Calculated properties

SrCa3Mn2O8 (P4mm) / r2SCAN+U and HSE06 (remark: signs depend on the cell's orientation) / piezoelectric charge constant (d15) 3.4 pC/N / piezoelectric charge constant (d31) 0.1 pC/N / piezoelectric charge constant (d33) -1.0 pC/N
Cu2HgSiSe3S (Cm) / r²SCAN (remark: signs depend on the cell's orientation) / piezoelectric charge constant (d31) 1.5 pC/N / piezoelectric charge constant (d32) 1.1 pC/N / piezoelectric charge constant (d33) -1.0 pC/N / piezoelectric charge constant (d35) -0.6 pC/N
Mg2Cd2Te3Se (C2) / r2SCAN+rVV10 and r2SCAN (remark: signs depend on the cell's orientation) / piezoelectric charge constant (d14) 3.6 pC/N / piezoelectric charge constant (d16) -5.4 pC/N / piezoelectric charge constant (d21) -3.5 pC/N / piezoelectric charge constant (d22) 0.6 pC/N / piezoelectric charge constant (d23) 2.5 pC/N / piezoelectric charge constant (d25) 4.6 pC/N
MgAs4 (P41212) / r²SCAN (remark: signs depend on the cell's orientation) / piezoelectric charge constant (d14) -3.1 pC/N
AgGaTeSe (Cc) / r2SCAN+rVV10 and r2SCAN (remark: signs depend on the cell's orientation) / piezoelectric charge constant (d31) 1.1 pC/N / piezoelectric charge constant (d32) -0.9 pC/N / piezoelectric charge constant (d33) 0.0 pC/N / piezoelectric charge constant (d35) 2.4 pC/N
GaWMoO6 (Pc) / r2SCAN+U and HSE06 (remark: signs depend on the cell's orientation) / piezoelectric charge constant (d11) -1.4 pC/N / piezoelectric charge constant (d12) -1.2 pC/N / piezoelectric charge constant (d13) 1.5 pC/N / piezoelectric charge constant (d15) 0.8 pC/N / piezoelectric charge constant (d24) 1.2 pC/N / piezoelectric charge constant (d26) -1.4 pC/N
Na5Er4Si4O16F (I-4) / r²SCAN (remark: signs depend on the cell's orientation) / piezoelectric charge constant (d14) -1.1 pC/N / piezoelectric charge constant (d15) -0.2 pC/N / piezoelectric charge constant (d31) -3.3 pC/N / piezoelectric charge constant (d36) -2.6 pC/N
SrCaCrNbO6 (Pc) / r2SCAN+U and HSE06 (remark: signs depend on the cell's orientation) / piezoelectric charge constant (d11) -2.1 pC/N / piezoelectric charge constant (d12) 0.2 pC/N / piezoelectric charge constant (d13) 1.6 pC/N / piezoelectric charge constant (d15) -0.3 pC/N / piezoelectric charge constant (d24) -1.3 pC/N / piezoelectric charge constant (d26) -0.9 pC/N
wurtzite-stannite Cu2HgSiS4 / r²SCAN (remark: signs depend on the cell's orientation) / piezoelectric charge constant (d15) 13.0 pC/N / piezoelectric charge constant (d24) 4.9 pC/N / piezoelectric charge constant (d31) 1.9 pC/N / piezoelectric charge constant (d32) 3.6 pC/N / piezoelectric charge constant (d33) -4.7 pC/N
MgV2O2F6 (P1) / r2SCAN+U and HSE06 (remark: signs depend on the cell's orientation) / piezoelectric charge constant (d31) -0.1 pC/N / piezoelectric charge constant (d32) 0.9 pC/N / piezoelectric charge constant (d33) -0.2 pC/N / piezoelectric charge constant (d34) -0.8 pC/N / piezoelectric charge constant (d35) 2.6 pC/N / piezoelectric charge constant (d36) -4.3 pC/N
Sn3GeSe4 (Pm) / r2SCAN+rVV10 and r2SCAN (remark: signs depend on the cell's orientation) / piezoelectric charge constant (d11) 13.9 pC/N / piezoelectric charge constant (d12) -3.7 pC/N / piezoelectric charge constant (d13) -3.7 pC/N / piezoelectric charge constant (d15) -2.5 pC/N / piezoelectric charge constant (d24) -1.2 pC/N / piezoelectric charge constant (d26) 7.4 pC/N
ZnInGaSe2S2 (P1) / r²SCAN (remark: signs depend on the cell's orientation) / piezoelectric charge constant (d11) -0.8 pC/N / piezoelectric charge constant (d12) 0.4 pC/N / piezoelectric charge constant (d13) 0.0 pC/N / piezoelectric charge constant (d14) 4.0 pC/N / piezoelectric charge constant (d15) -2.2 pC/N / piezoelectric charge constant (d16) 0.4 pC/N
Cu3TaSe2S2 (Cmm2) / r²SCAN (remark: signs depend on the cell's orientation) / piezoelectric charge constant (d15) 4.5 pC/N / piezoelectric charge constant (d24) -6.4 pC/N / piezoelectric charge constant (d31) 2.0 pC/N / piezoelectric charge constant (d32) -2.8 pC/N / piezoelectric charge constant (d33) 0.1 pC/N
CuBe2GaSe4 (I-42m) / r²SCAN (remark: signs depend on the cell's orientation) / piezoelectric charge constant (d14) -3.4 pC/N / piezoelectric charge constant (d36) -1.9 pC/N
BaAl2O4 (Ama2) / r²SCAN (remark: signs depend on the cell's orientation) / piezoelectric charge constant (d15) -6.3 pC/N / piezoelectric charge constant (d24) -0.4 pC/N / piezoelectric charge constant (d31) 5.6 pC/N / piezoelectric charge constant (d32) 0.6 pC/N / piezoelectric charge constant (d33) -6.8 pC/N
Be4Si2O7(OH)2 (Cmc21) / r²SCAN (remark: signs depend on the cell's orientation) / piezoelectric charge constant (d15) 0.3 pC/N / piezoelectric charge constant (d24) 1.0 pC/N / piezoelectric charge constant (d31) 0.6 pC/N / piezoelectric charge constant (d32) 2.0 pC/N / piezoelectric charge constant (d33) 2.5 pC/N